Simulation summary

Task: estimate the DFT-r2SCAN result for $\mathrm{O_{i}}$-$\mathrm{Sc_{Si}}$ in 4H-silicon carbide (ground-state configuration in each charge state) (remark: the spin is unsure; not checked against measurements).
Answer: transition level above valence band (+1/0) 0.08 eV, pressure coefficient of the transition level's height above the valence band (+1/0) 5 meV/GPa and pressure coefficient of the transition level's depth below the conduction band (+1/0) -3 meV/GPa

Q: What does HSE06 on r2SCAN geometries give for interstitial vanadium atom at a pure-edge Lomer dislocation in silicon (Fd-3m) (Burgers vector 1/2⟨110⟩, line along ⟨110⟩, glide plane (001), core structure: 5/7 ring, one defect per 15.4 Å of line) (remark: the same calculation in r2SCAN missed its lab check; may be much too strong, as the cell's other dislocations add to the shear; the clean core has a lower form, which was corrected for; the crystal between the cell's cores is strongly sheared)?
A: The binding energy to the dislocation (positive if they attract, Fermi level 0.23 eV above the valence band) is 0.34 eV and the binding energy to the dislocation (positive if they attract, Fermi level 0.93 eV above the valence band) is 0.68 eV.

Task: estimate the DFT-HSE06 result for $\mathrm{Si_{Hf}}$-$\mathrm{P_{Si}}$ in hafnium silicate (I4$_{1}$/amd) (ground-state configuration in each charge state) (remark: the supercell may bias an open shell's anisotropy; not checked against measurements).
Answer: slope of the formation energy with tensile biaxial strain in the (001) plane (charge 0) 37 meV/%, slope of the formation energy with tensile strain under uniaxial stress along [100] (charge 0, minimum over orientations) -29 meV/% and slope of the formation energy with tensile strain under uniaxial stress along [100] (charge 0, maximum over orientations) 64 meV/%

Q: What does ωB97M-V/SMD//B3LYP-D4 give for the first intermediate in the aqueous cleavage of the Si-Si bond of Si(OH)3-SiH2F (a cluster model of silicon) by water (3 further explicit waters, in pure water, associative path; at this point: adduct)?
A: The Si-Si Wiberg bond order (bond to the leaving group) is 0.85, the intrinsic atomic orbital charge on the central Si is 1.52 e and the intrinsic atomic orbital charge on the leaving Si is 0.77 e.

Q: What does PBEsol ΔSCF on r2SCAN+rVV10 geometries give for an F atom (bonded to Hf of the surface) of reacted ClF3 (split into ClF (with no bond to the surface) and 2 × F (on Hf)) on a-HfO$_{2}$ with OH coverage of 6.7 nm⁻² (surface coverage 0.84 nm⁻²) (remark: not checked against measurements; one small patch, and a learned potential made the glass; other products may be lower)?
A: The core-level F 1s binding-energy shift (relative to F bonded to Cl in gaseous ClF3, a mean over 3 such atoms) is -4.87 eV.

Task: estimate the DFT (LDA) result for a B1-MgO/B1-ZnO (111) superlattice (layers 3 and 1 cation planes thick, unstressed R-3m cell, pseudo-cubic axes ordered a ≤ b ≤ c, one domain at 0 K, strain held fixed) (remark: not checked against measurements; r2SCAN+rVV10 misses the rise in permittivity seen in real (Be,Mg)O films).
Answer: mean static permittivity 12.1, static permittivity normal to the layers 11.2, static permittivity along a 12.1, static permittivity along b 12.1 and static permittivity along c 12.1

Task: estimate the B3LYP-D4/C-PCM with 12 explicit outer waters result for [VO(C$_{2}$H$_{5}$O$_{7}$P$_{2}$)(OH)(H$_{2}$O)$_{2}$]2- in aqueous media (octahedral, doublet, ligand bound by 2 phosphoryl O, protonated at alcohol O and phosphoryl O; ligand, in any protonation state: 1-hydroxyethane-1,1-diphosphonate).
Answer: mean bond length from V to the ligand's phosphoryl O 2.001 Å, mean bond length from V to oxo 1.615 Å, mean bond length from V to hydroxide 1.911 Å, mean bond length from V to water 2.298 Å, number of hydrogen bonds donated to the outer waters 4 and number of hydrogen bonds accepted from the outer waters 12

Q: What does G0W0@ωB97X-D3(BJ)//ωB97X-D3(BJ) give for gaseous AlCl(NHtBu) (name: (tert-butylamido)chloroaluminium) (remark: not checked against measurements)?
A: The binding energy of occupied level 7 (counted from the highest, with levels of like energy grouped) is 12.7 eV, the binding energy of occupied level 8 (counted from the highest, with levels of like energy grouped) is 13.4 eV, the binding energy of occupied level 9 (counted from the highest, with levels of like energy grouped) is 13.5 eV, the binding energy of occupied level 10 (counted from the highest, with levels of like energy grouped) is 13.8 eV, the binding energy of occupied level 11 (counted from the highest, with levels of like energy grouped) is 14.1 eV and the binding energy of occupied level 12 (counted from the highest, with levels of like energy grouped) is 14.7 eV.

Task: estimate the HSE06 at r2SCAN's lattice result for $\mathrm{H_{i}}$-$\mathrm{H_{i}}$ in alpha-quartz germanium dioxide (charge 0, C2 symmetry, local vibrational mode: the 3rd highest of 5, a rattling of H2 mixed with its rotation, which is far from harmonic, in a phonon gap) (remark: its lab check passed, but had no case like this).
Answer: harmonic wavenumber 733 cm-1

Q: What does DFT-r2SCAN give for a Zn atom (bonded to 4 O; 3.71 Å from the defect) at interstitial H (charge +1; as a hydroxyl; nearest metals Zn at 2.4 Å, Zn at 2.4 Å, Zn at 2.5 Å, Zn at 2.6 Å and In at 2.8 Å) in a-InZnO (In:Zn = 1:2) (remark: not checked against measurements; a learned potential made the glass; without the cell's charged background, about 0.2 eV higher per unit of positive charge; with the core hole its sign may differ)?
A: The initial-state Zn 1s binding-energy shift (relative to its element's mean in the defect-free film) is -0.10 eV and the initial-state Zn 1s binding-energy shift (relative to the same atom without the defect) is 0.02 eV.

Task: estimate the DFT-r2SCAN result for B at the Σ9 (114)[1-10] symmetric tilt grain boundary in fcc Rh (interstitial solute, 3.26×10¹⁴ atoms/cm²).
Answer: shortest B-Rh distance 2.06 Å, Bader charge of the B solute 0.26 e and expansion normal to the boundary, relative to the clean one 0.19 Å

Task: estimate the r2SCAN+rVV10 on r2SCAN geometries result for Ni interstitial in a-MgSiO$_{3}$ (charge q = +1, average of all cells) (remark: not checked against measurements; a learned potential made the glass).
Answer: barrier to migrate 10 Å from its lowest site 1.93 eV

Task: estimate the r2SCAN+rVV10 with HSE06 band edges result for interstitial B in zinc-blende CdTe (F-43m) (in the growth that favours it most, with chemical potentials relative to the elements of 0 eV for B) (remark: a lower state may be missing; not checked against measurements).
Answer: formation energy with Fermi level at valence band top (charge +3) 2.13 eV, formation energy with Fermi level at valence band top (charge +2) 2.77 eV, formation energy with Fermi level at valence band top (charge +1) 2.85 eV, formation energy with Fermi level at valence band top (charge 0) 4.37 eV, formation energy with Fermi level at valence band top (charge -1) 5.91 eV and formation energy with Fermi level in mid gap 3.63 eV

Task: estimate the LAK with a full core hole on r2SCAN geometries result for an O atom (neighbours Ga at 1.88 Å (which has 4 O), Ga at 1.91 Å (4 O), Zn at 1.93 Å (3 O); 2.98 Å from the defect) at an O vacancy (charge +2; the missing O was bonded to 2 Ga and 1 Zn; nearest metals Zn at 2.6 Å, Zn at 3.0 Å, Ga at 3.1 Å, Ga at 3.2 Å and Ga at 3.6 Å) in a-GaZnO (Ga:Zn = 2:1) (remark: such values missed their lab check; a learned potential made the glass).
Answer: shift of the onset of the O K-edge absorption (relative to the same atom without the defect) 0.32 eV and shift of the centroid of the O K-edge absorption (relative to the same atom without the defect) -0.03 eV

Q: What does r2SCAN ΔSCF on r2SCAN+rVV10 geometries give for a C atom (in a molecule with no bond to the surface; bonded to 3 H and N; one of 4 alike) of intact adsorbed W(NtBu)2(NMe2)2 on β-Si3N4(0001) with 6.0 NH2 and 6.0 NH per nm² (coverage 0.67 per nm²) (remark: not checked against measurements)?
A: The core-level C 1s binding-energy shift (relative to C bonded to 3 H and N in gaseous W(NtBu)2(NMe2)2) is -0.91 eV, the initial-state part of the C 1s shift (relative to C bonded to 3 H and N in gaseous W(NtBu)2(NMe2)2) is -0.05 eV and the final-state (screening) part of the C 1s shift (relative to C bonded to 3 H and N in gaseous W(NtBu)2(NMe2)2) is -0.86 eV.

Task: estimate the transition-state theory on HSE06-D3(BJ)//r2SCAN+rVV10 with a ωB97M-V cluster correction result for the etch step (*O)3SiF + HF(g) → (*O)2SiF2 + *OH (HF breaking the Si-O back bond, with a neighbouring group of the surface as the proton's relay) on α-quartz SiO2(10-10) with 7.6 vicinal silanols per nm² (1.31 nm² cell) (remark: r2SCAN+rVV10 missed its lab check on barriers).
Answer: log10 of the rate of crossing the barrier in s⁻¹ (from the gas at 1 Torr, per free site, 25 °C) -18.8, log10 of the rate of crossing the barrier in s⁻¹ (from the gas at 1 Torr, per free site, 250 °C) -10.0, log10 of the rate of crossing the barrier in s⁻¹ (from the gas at 1 Torr, per free site, 600 °C) -5.3, log10 of the rate constant of crossing the barrier in s⁻¹ (from the adsorbed state, 25 °C) -18.8, log10 of the rate constant of crossing the barrier in s⁻¹ (from the adsorbed state, 250 °C) -5.6 and log10 of the rate constant of crossing the barrier in s⁻¹ (from the adsorbed state, 600 °C) 1.4

Task: estimate the HSE06-D3(BJ)//r2SCAN+rVV10 result for the ligand transfer F* + TaCl5 → Cl* + TaFCl4, which hands Cl to a top La atom (originally bonded to 9 F) on LaF$_{3}$(0001) facet (simulation cell with a 1.33 nm² cross-section parallel to the surface) (remark: r2SCAN+rVV10 missed its lab check on barriers; a higher saddle may lie on the way; a lower path may exist; other bonds change too; the saddle may be that of another motion).
Answer: activation barrier (from the adsorbed state) 0.68 eV, transition-state energy (relative to the separated reactants) -1.36 eV, reverse barrier (from the adsorbed products) 1.23 eV and overall barrier (largest rise from any state to a later one, desorption included) 2.10 eV

Task: estimate the G0W0@ωB97X-D3(BJ)//ωB97X-D3(BJ) result for gaseous TiCl3(NEtMe) (name: trichloro(ethylmethylamido)titanium) (remark: not checked against measurements).
Answer: binding energy of occupied level 7 (counted from the highest, with levels of like energy grouped) 13.2 eV, binding energy of occupied level 8 (counted from the highest, with levels of like energy grouped) 13.4 eV, binding energy of occupied level 9 (counted from the highest, with levels of like energy grouped) 13.9 eV, binding energy of occupied level 10 (counted from the highest, with levels of like energy grouped) 14.7 eV, binding energy of occupied level 11 (counted from the highest, with levels of like energy grouped) 15.0 eV and binding energy of occupied level 12 (counted from the highest, with levels of like energy grouped) 15.7 eV

Q: What does r2SCAN+rVV10 give for the band of the S-H stretch of weakly hydrogen-bonded SH bonded to Ge (one mode per cell) at the reacting site before the step S-H* + SiMe3(NMe2) → S-SiMe3* + HNMe2 on Ge(100)-(2×1) with coadsorbed SH and H (one pair per dimer, all SH along one edge of the dimer row) (cell covering 1.3 square nanometres)?
A: The mean length of the stretching bonds is 1.348 Å, the Cartesian force constant between the bond's two atoms (along the bond) is 24.2 eV/Å² and the hydrogen-bond length from H to S is 2.85 Å.

Q: What does DFT-r2SCAN give for the lithium tantalate(10-11) surface (R3c) (LiNbO$_{3}$-type structure, 16.9 Å slab relaxed in a 1×1 surface cell, corrugated cut interlocking by 0.60 Å, O-terminated on both faces, on one face, O atom 2.49 Å below the outermost atom) (remark: may depend on the slab's thickness; the slab may have begun to change phase, so it may depend on the thickness)?
A: The outward displacement from the bulk site is -0.11 Å, the lateral displacement from the bulk site is 0.20 Å, the Bader charge is -1.23 e and the shortest O-Ta distance is 1.857 Å.

Task: estimate the LAK on r2SCAN geometries result for an In atom (neighbours O at 2.03, 2.10, 2.12 and 2.20 Å; nearest metal Zn at 2.86 Å; 1.77 Å from the defect) with the most spin in its sphere at an O vacancy with one H 3.3 Å away (charge 0; as H on metal; the missing O was bonded to 4 Zn; the metals nearest to the vacant site are In at 1.8 Å, Zn at 2.0 Å, Zn at 2.1 Å, In at 2.5 Å and Zn at 3.4 Å) in a-InZnO (In:Zn = 1:5) (remark: not checked against measurements; a learned potential made the glass; it may ionize in a larger cell; the isotropic part lacks core polarization; this form is never the stable one in HSE06).
Answer: isotropic ¹¹⁵In hyperfine coupling 1024 MHz, principal ¹¹⁵In hyperfine value (smallest in size) 951 MHz, principal ¹¹⁵In hyperfine value (middle in size) 953 MHz and principal ¹¹⁵In hyperfine value (largest in size) 1168 MHz

Task: estimate the PBEsol ΔSCF on r2SCAN geometries result for an N atom (bonded to 5 Ti at 2.01 to 2.11 Å; 2.2 Å from the defect's centre; 2.0 Å into the electrode from the electrode's outer plane) at a Ti vacancy (4.2 Å into the electrode from the electrode's outer plane) in a stack of monoclinic HfO2(010) between TiN(001) electrodes (remark: atoms' shifts narrowly missed their lab check; one small model of the interface; the stack has a lower, rebuilt form).
Answer: core-level N 1s binding energy (from the Fermi level, calibrated to one measured line) 396.85 eV, core-level N 1s binding-energy shift (relative to the mean line inside the electrode without the defect) -0.41 eV, initial-state part of the N 1s shift (relative to the mean line inside the electrode without the defect) -0.38 eV and final-state (screening) part of the N 1s shift (relative to the mean line inside the electrode without the defect) -0.03 eV

Q: What does DFT-HSE06 give for $\mathrm{V_{Ga}}$-$\mathrm{Mn_{Ga}}$ in gallium nitride (ground-state configuration in each charge state) (remark: the spin is unsure; not checked against measurements)?
A: The relaxation volume (charge -1, Fermi level at the valence band top) is 2.5 Å³, the relaxation volume (charge -1, Fermi level at the conduction band bottom) is -3.6 Å³, the slope of the formation energy with tensile biaxial strain in the (001) plane (charge -1, Fermi level at the valence band top) is -109 meV/%, the slope of the formation energy with tensile strain under uniaxial stress along [100] (charge -1, Fermi level at the valence band top, minimum over orientations) is -64 meV/% and the slope of the formation energy with tensile strain under uniaxial stress along [100] (charge -1, Fermi level at the valence band top, maximum over orientations) is -24 meV/%.

Task: estimate the rev-vdW-DF2 result for decomposition of adsorbed Ir(CH$_{2}$CHCH$_{2}$)(CO)$_{2}$ to adsorbed Ir(CO)$_{2}$ and adsorbed CH$_{2}$CHCH$_{2}$ on the Ir(100) surface.
Answer: Ir-C distance in the transition state (breaking bond) 3.09 Å, magnitude of the transition state's imaginary frequency (rigid slab) 64 cm-1, net Bader charge on the adsorbate in the transition state -0.17 e and zero-point correction to the forward barrier -0.07 eV

Task: estimate the DFT-HSE06 result for an O vacancy with added N near the interface of amorphous HfO2 on amorphous In2O3 (1.0 Å into the amorphous HfO2 from interface 1) (remark: one site in one model; the defect moves or rebonds away from this site; includes a wider rearrangement of the stack; this method missed its lab check).
Answer: transition level above valence band of amorphous In2O3 (+5/+4) 1.28 eV and transition level above valence band of amorphous In2O3 (+4/+2) 1.70 eV

Task: estimate the DFT-r2SCAN result for a Ga atom (bonded to 4 O; 3.87 Å from the defect) at an O vacancy holding one H (charge +1; as H on metal; the missing O was bonded to 3 Ga; nearest metals Ga at 1.5 Å, Ga at 1.9 Å, Ga at 3.4 Å, Ga at 3.6 Å and Ga at 3.6 Å) in a-InGaO (In:Ga = 1:5) (remark: such values missed their lab check; a learned potential made the glass; includes a lasting rearrangement of the glass).
Answer: quadrupole coupling C_Q of ⁷¹Ga 21.9 MHz and field-gradient asymmetry η 0.73

Task: estimate the r2SCAN+rVV10//rev-vdW-DF2 result for adsorbed N$_{2}$H$_{4}$ on Ru(0001) with preadsorbed CH$_{2}$CHCHCH$_{2}$ at 2.0 per nm² (1.02 nm² of surface per periodic cell) (remark: the same calculation in rev-vdW-DF2 missed its lab check on clean surfaces).
Answer: adsorption energy (negative if bound) -1.30 eV and change in adsorption energy from the clean surface (positive if weaker) 0.62 eV

Task: estimate the DFT-r2SCAN result for an O atom (bonded to 4 In; 3.35 Å from the defect) at an O vacancy (charge +2; the missing O was bonded to 2 In and 1 Ga; nearest metals Ga at 2.1 Å, In at 2.5 Å, In at 2.7 Å, In at 3.1 Å and In at 3.2 Å) in a-InGaO (In:Ga = 3:1) (remark: such values missed their lab check; a learned potential made the glass; the sign means little, as η is near 1).
Answer: quadrupole coupling C_Q of ¹⁷O -1.14 MHz and field-gradient asymmetry η 0.91

Task: estimate the optB86b-vdW on r2SCAN geometries result for vacancy-assisted Sn migration in molybdenum mononitride (Pnma) (replacing molybdenum, paired with a molybdenum vacancy, axes b < c < a, rich limits from the pure elements or spontaneous vacancy formation, competing compounds not considered) (remark: the same calculation in r2SCAN missed its lab check; the perfect host can distort, which makes this less sure; a structure wasn't relaxed in its final electronic state; diffusion in real samples may be far faster).
Answer: activation energy of diffusion with equilibrium vacancies (Mo-rich) 3.09 eV and activation energy of diffusion with equilibrium vacancies (N-rich) 2.01 eV

Q: What does LAK on r2SCAN geometries give for an H atom (neighbours Ga at 1.69 Å (which has 3 O), Zn at 1.76 Å (3 O); nearest O at 2.62 and 2.73 Å) at an O vacancy holding one H (charge 0; as H on metal; the missing O was bonded to 1 In, 1 Ga and 2 Zn; nearest metals Ga at 1.9 Å, Zn at 2.0 Å, Zn at 2.3 Å, In at 2.8 Å and Ga at 3.6 Å) in amorphous indium gallium zinc oxide with an atomic ratio of In:Ga:Zn = 1:3:6 (remark: a learned potential made the glass; it may ionize in a larger cell; this form is never the stable one in HSE06)?
A: The net s spin on the atom (in its PAW sphere) is 0.004 electrons.

Q: What does RPBE on r2SCAN geometries give for Hf interstitial in a-Ta$_{50}$N$_{32}$O$_{18}$ (relaxed from the largest voids, site-averaged) (remark: not checked against measurements; a learned potential made the glass)?
A: The solution energy (against bulk Hf) is -0.68 eV.

Task: estimate the r2SCAN+rVV10 result for HNMe2 adsorbed on hydroxylated α-Al2O3(1-102), with 4.1 terminal OH and 4.1 bridging OH per nm² (coverage 0.82 per nm², intact).
Answer: shortest bond from adsorbate N to surface Al 2.06 Å, shortest hydrogen bond (N-H···O, from the adsorbate's H to the acceptor) 1.92 Å, largest change in C-N bond length on adsorption 0.036 Å and largest change in N-H bond length on adsorption 0.012 Å